First-principles data

Compound	Symmetry	Method	Result	lab value
Ca<sub>2</sub>Pd<sub>3</sub>Si	R-3m	r2SCAN	mass density 6.51 g/cm3; energy relative to the most stable decomposition products -17 meV atom⁻¹; cohesive energy (E<sub>coh</sub>) 4.35 eV atom⁻¹; Fermi-level density of states 0.24 per eV per atom	-
2H-TaTe2	P63/mmc	r2SCAN+rVV10	mass density 8.75 g/cm3; Fermi-level density of states 0.46 per eV per atom	TaTe2 (phase not stated): density = 9.4 g/cm³ (monoclinic)
TlAg<sub>2</sub>S<sub>2</sub>	I4/mmm	r2SCAN	mass density 7.11 g/cm3; energy relative to the most stable decomposition products 111 meV atom⁻¹; cohesive energy (E<sub>coh</sub>) 2.87 eV atom⁻¹; Fermi-level density of states 0.92 per eV per atom	-
Ge(NH<sub>2</sub>)<sub>2</sub>	Cmc2<sub>1</sub>	r2SCAN	mass density 2.54 g/cm3; energy relative to the most stable decomposition products 66 meV atom⁻¹; cohesive energy (E<sub>coh</sub>) 3.48 eV atom⁻¹	-
TcRu<sub>2</sub>RhB<sub>6</sub>	P3m1	r2SCAN	mass density 8.25 g/cm3; energy relative to the most stable decomposition products 48 meV atom⁻¹; cohesive energy (E<sub>coh</sub>) 6.50 eV atom⁻¹; Fermi-level density of states 0.28 per eV per atom	-
NiCo<sub>2</sub>TeO<sub>6</sub>	R-3	r2SCAN+U	mass density 6.08 g/cm3; energy relative to the most stable decomposition products 42 meV atom⁻¹	-
Ti2In5	P4/mbm	r2SCAN+rVV10	mass density 7.46 g/cm3; energy relative to the most stable decomposition products -96 meV atom⁻¹; cohesive energy (E<sub>coh</sub>) 3.56 eV atom⁻¹; Fermi-level density of states 0.38 per eV per atom	-
L21 Rh<sub>2</sub>MnAl	-	r2SCAN	mass density 8.79 g/cm3; energy relative to the most stable decomposition products -13 meV atom⁻¹; cohesive energy (E<sub>coh</sub>) 5.27 eV atom⁻¹; Fermi-level density of states 0.47 per eV per atom	-
Mg<sub>2</sub>IrPt<sub>2</sub>Zn	P4/mmm	r2SCAN	mass density 13.13 g/cm3; energy relative to the most stable decomposition products 70 meV atom⁻¹; cohesive energy (E<sub>coh</sub>) 4.51 eV atom⁻¹; Fermi-level density of states 0.30 per eV per atom	-
Sc<sub>6</sub>IrTe<sub>2</sub>	P-62m	PBEsol	mass density 6.20 g/cm3; Fermi-level density of states 1.14 per eV per atom	-
SrOs2Si2	I4/mmm	PBE	mass density 9.48 g/cm3; energy relative to the most stable decomposition products -117 meV atom⁻¹; cohesive energy (E<sub>coh</sub>) 5.96 eV atom⁻¹; Fermi-level density of states 0.50 per eV per atom	-
MgAl	Pm-3m	r2SCAN	mass density 2.26 g/cm3; cohesive energy (E<sub>coh</sub>) 2.58 eV atom⁻¹; Fermi-level density of states 0.336 per eV per atom	-
RaZrO<sub>3</sub>	Pm-3m	r2SCAN	mass density 7.93 g/cm3; energy relative to the most stable decomposition products -53 meV atom⁻¹; cohesive energy (E<sub>coh</sub>) 6.65 eV atom⁻¹	-
AgBiTe3	R3m	PBEsol	mass density 7.46 g/cm3; Fermi-level density of states 0.86 per eV per atom	-
Zr3B4	Immm	r2SCAN	mass density 6.20 g/cm3; energy relative to the most stable decomposition products 38 meV atom⁻¹; cohesive energy (E<sub>coh</sub>) 6.85 eV atom⁻¹; Fermi-level density of states 0.41 per eV per atom	-
indium telluride chloride (InTeCl)	Pnnm	optB86b-vdW	mass density 4.83 g/cm3; energy relative to the most stable decomposition products -14 meV atom⁻¹	-
TiBi	P6<sub>3</sub>/mmc	r2SCAN	mass density 8.90 g/cm3; energy relative to the most stable decomposition products 22 meV atom⁻¹; cohesive energy (E<sub>coh</sub>) 3.70 eV atom⁻¹; Fermi-level density of states 0.72 per eV per atom	-
strontium subnitride (Sr<sub>2</sub>N)	R-3m	PBEsol	mass density 3.62 g/cm3; Fermi-level density of states 0.33 per eV per atom	density = 3.547 g/cm³ (X-ray)
IrPtP	F-43m	PBEsol	mass density 15.84 g/cm3; Fermi-level density of states 0.66 per eV per atom	-
Mg2PdSb	Fm-3m	PBEsol	mass density 6.02 g/cm3; Fermi-level density of states 0.36 per eV per atom	-
LaIrAs	I41md	r2SCAN	mass density 10.15 g/cm3; energy relative to the most stable decomposition products 51 meV atom⁻¹; cohesive energy (E<sub>coh</sub>) 5.80 eV atom⁻¹; Fermi-level density of states 0.52 per eV per atom	-
BaRh<sub>2</sub>Sb<sub>2</sub>	I4/mmm	r2SCAN+rVV10	mass density 7.95 g/cm3; cohesive energy (E<sub>coh</sub>) 4.66 eV atom⁻¹; Fermi-level density of states 0.68 per eV per atom	-
PtTiO<sub>4</sub>	I4<sub>1</sub>md	PBEsol	mass density 8.00 g/cm3	-
YAuPb	F-43m	r2SCAN	mass density 10.43 g/cm3; energy relative to the most stable decomposition products -97 meV atom⁻¹; cohesive energy (E<sub>coh</sub>) 4.28 eV atom⁻¹; Fermi-level density of states 0.03 per eV per atom	-